| compound | case | functional | remark | 1σ width of the Ga 2p core-level shift (CLS) distribution for the 24 sites where that species is Ga [eV] |
|---|---|---|---|---|
| amorphous Ga-Zn oxide (Ga:Zn = 5:1) | nearest metal to an H on metal at an O vacancy holding one H (charge +1) | r2SCAN ΔSCF | not checked against measurements; a learned potential made the glass; some sites include a lasting rearrangement of the glass | 0.29 |